optB86b-vdW+U gives MnTi2O4 (Fd-3m) a largest atomic spin magnetic moment of 4.484 Bohr magnetons.